Computed values

## gaseous Mn(SiH3)(CO)4, name: tetracarbonyl(silyl)manganese
binary-encounter-Bethe (BEB) theory on G0W0 levels//ωB97X-D3(BJ) results
remark: not checked against measurements
peak total electron-impact ionization cross section: 20.2 Å²
electron energy at the peak of the ionization cross section: 86 eV

## interstitial O in amorphous InGaZnO4 (cooled at 270 K/ps), at a site where it rests at charge 0 as a peroxide ion, with O bonded to Zn at 2.01 Å, Zn at 2.05 Å, In at 2.34 Å, and O bonded to Zn at 2.06 Å, Ga at 2.14 Å, Fermi level at the conduction band minimum, against ½O2
HISS results
remark: a learned potential made the glass; not checked against measurements, and a related check on crystals missed; a single hole may be bound too weakly; one site in one model; a lower form of another sort isn't counted
formation energy (charge -1): -0.29 eV

## tantalum mononitride (P-62m, No. 189), F_i diffusion, F takes an N lattice site and ejects that atom along the path, minimum over directions, near-isotropic
PBEsol + harmonic transition-state theory on rescaled r²SCAN geometries and vibrations results
remark: not checked against measurements; a lower path may have been missed
log10 of the diffusivity in m²/s (100 °C): -65.3
log10 of the diffusivity in m²/s (400 °C): -38.7
log10 of the diffusivity in m²/s (800 °C): -26.4
activation energy of diffusion (Arrhenius slope at 400 °C): 4.42 eV
log10 of the diffusion prefactor D0 in m²/s (400 °C): -5.7

## a-In–Ga–Zn–O with cation ratio In:Ga:Zn = 1:4:1, O atom (neighbours Ga at 1.83 Å (which has 4 O), Ga at 1.88 Å (5 O), In at 2.14 Å (5 O)), undefected host, quenched structure no. 2, broadening width 1 eV, energies corrected to reproduce the experimental peak in ZnO
LAK with a full core hole on r²SCAN geometries results
remark: such values missed their lab check; a learned potential made the glass
onset of the O K-edge absorption (where the cross-section reaches 0.25 Mb): 532.20 eV
centroid of the O K-edge absorption (over 528 to 548 eV): 538.78 eV
peak energy of the O K-edge absorption (1st of 4 peaks): 533.7 eV
peak energy of the O K-edge absorption (2nd of 4 peaks): 536.7 eV
peak energy of the O K-edge absorption (3rd of 4 peaks): 539.1 eV
peak energy of the O K-edge absorption (4th of 4 peaks): 543.1 eV

## La atom dissolved interstitially in amorphous Y2O3, charge q = +3, average of all cells
r²SCAN results
remark: not checked against measurements; a learned potential made the glass; may be too low, as a lower state was found; a lower path may be missing
barrier to migrate 10 Å from its lowest site: 5.21 eV

## reaction cyclo[C(CH3)N(CH3)SiN(CH3)]* → SiN(C(CH3)(NCH3))(CH3)* on Ni/Si-terminated NiSi(010) (axes b < a < c)
optB88-vdW//rev-vdW-DF2 results
remark: not checked against measurements
reaction energy (each species adsorbed separately): -0.44 eV

## amorphous In-Zn oxide (In:Zn = 2:1), Zn atom (bonded to 4 O at 1.94 to 2.03 Å), defect-free, quenched sample 8
r²SCAN with semicore states results
remark: such values missed their lab check; a learned potential made the glass
quadrupole coupling C_Q of ⁶⁷Zn: -22.3 MHz

## a-In–Ga–Zn–O with cation ratio In:Ga:Zn = 2:1:3, O atom (bonded to 4 Zn at 1.90 to 1.99 Å), melt-quench model no. 7, without defects
r²SCAN with semicore states results
remark: such values missed their lab check; a learned potential made the glass
quadrupole coupling C_Q of ¹⁷O: 1.63 MHz